First-principles data

Formula	Symmetry	Case	Method	Result	expt.
potassium dithioferrate (KFeS₂)	C2/c	Sb incorporated on the S sublattice (Sb_S), sublattice concentration 1/16	PBE0	computed maximum gap around the Fermi energy 1.767 eV; computed HOMO-LUMO gap 1.767 eV; highest spin magnetic moment among all atomic sites 3.554 Bohr magnetons	undoped KFeS2 (C2/c): band gap 0.35 eV
zinc-blende SiGe	F-43m	neutral Si-on-Ge antisite, 54-atom cell	HSE06 hybrid DFT	computed maximum gap around the Fermi energy 1.269 eV; computed HOMO-LUMO gap 1.269 eV	Si0.5Ge0.5 (alloy, amorphous): optical gap 1.45 eV (film, hydrogenated a-Si,Ge:H, about 50 at.% Ge, glow discharge, Tauc plot)